Calculated properties

According to dielectric-dependent range-separated hybrid r2SCAN, free-standing 1T-HfS2 monolayer with Si at the S site (remark: a further charge may be stable) has a most stable charge with Fermi level in mid gap of 2 e, a highest stable charge of 2 e and a lowest stable charge of -2 e.